Mn2Co3Zn (P-3m1) by SOGGA -> magnetization M 1.19 μB per atom